- NaTl2 intermetallic in P6/mmm: r2SCAN meta-GGA volume per atom 28.4 Å^3/atom
- Rb2GeTeO6 in R3: r2SCAN meta-GGA volume per atom 15.5 Å^3/atom
- PrHg4Cd2 in I4/mmm: r2SCAN meta-GGA volume per atom 23.6 Å^3/atom
- CdB2S6 in P21/c: GGA-PBE volume per atom 20.1 Å^3/atom